Simulation summary

When Ca₇Hg₅O₆Br₁₂ (space group Pm, no. 6) is calculated with an optimally tuned hybrid (PBE-based, with a spin-orbit correction), the theoretical optimally tuned hybrid-functional separation between the lowest direct gap and the fundamental gap is 0.00 eV.